Calculated properties

Formula  Space group  Case  Functional  Result
monoclinic O₇SnTiW  P2₁, monoclinic  -  r²SCAN+rVV10  ρ_calc 6.64 g/cm³; formation energy with respect to competing phases 24 meV atom⁻¹; cohesive energy per atom 6.18 eV/atom
triclinic K₈O₉Pb₂  P1, triclinic  -  r2SCAN  ρ_calc 3.73 g/cm³; formation energy with respect to competing phases 34 meV atom⁻¹; cohesive energy per atom 3.32 eV/atom
trigonal AuBiIn₂  P3̄m1, trigonal  -  r²SCAN+rVV10  ρ_calc 10.09 g/cm³; formation energy with respect to competing phases 43 meV atom⁻¹; cohesive energy per atom 3.09 eV/atom; density of states at the Fermi level 0.38 per eV per atom
monoclinic MnSe₃Zr  P2₁/m, monoclinic  -  r²SCAN+rVV10  ρ_calc 5.43 g/cm³; formation energy with respect to competing phases 40 meV atom⁻¹; cohesive energy per atom 4.78 eV/atom
monoclinic O₂SeZn₃  P2₁, monoclinic  NSP calculation  r²SCAN+rVV10  ρ_calc 5.56 g/cm³; cohesive energy per atom 3.54 eV/atom
orthorhombic AlAsO₄Sn  Pnnm, orthorhombic  NSP calculation  r²SCAN+rVV10  ρ_calc 5.18 g/cm³; cohesive energy per atom 5.19 eV/atom
trigonal MoS₆V₂  P3m1, trigonal  -  r²SCAN+rVV10  ρ_calc 4.06 g/cm³; formation energy with respect to competing phases 9 meV atom⁻¹; cohesive energy per atom 4.85 eV/atom; density of states at the Fermi level 0.12 per eV per atom
tetragonal CuNi₄Pd₅  P4/mmm, tetragonal  -  r2SCAN  ρ_calc 10.67 g/cm³; formation energy with respect to competing phases 28 meV atom⁻¹; cohesive energy per atom 4.31 eV/atom; density of states at the Fermi level 0.70 per eV per atom
NiCu2GeP4  P21  -  r²SCAN+rVV10  ρ_calc 5.11 g/cm³; formation energy with respect to competing phases 68 meV atom⁻¹; density of states at the Fermi level 0.26 per eV per atom
hexagonal dinickel germanide (Ni₂Ge)  P6₃/mmc, hexagonal  NSP calculation  r2SCAN  ρ_calc 9.14 g/cm³; cohesive energy per atom 4.62 eV/atom; density of states at the Fermi level 0.602 per eV per atom
Ca3SiSe5  R-3m  -  r2SCAN  ρ_calc 3.68 g/cm³; formation energy with respect to competing phases 118 meV atom⁻¹; cohesive energy per atom 4.22 eV/atom
monoclinic GeO₄Sn₂  P2/c, monoclinic  -  r²SCAN+rVV10  ρ_calc 5.91 g/cm³; formation energy with respect to competing phases 70 meV atom⁻¹; cohesive energy per atom 4.80 eV/atom